DFT results

compound & space group & system & theory & hydrogen adsorption energy calculated with the r²SCAN functional [eV] \\
\hline
Ni2Pb3Bi4 & Pmn21 & (001) surface, slab: large & r2SCAN & 0.49 \\